Compound  Case  Theory  Remark  Energy of the heaped or upright form less the flat-lying form [eV]
Mn_6 cluster adsorbed on Ru(0001)  unreacted on the surface  RPBE  the same calculation in r2SCAN+rVV10 missed its lab check; a larger cell may hold a lower, longer shape  1.18